According to rev-vdW-DF2, the ClF3 adsorption complex on clean Ta(110) (coverage 0.81 per nm², reacted: split into Cl (on Ta) and 3 × F (on Ta), 3 Cl-F bonds opened) has a closest bonding distance of adsorbate Cl to surface Ta of 2.58 angstrom.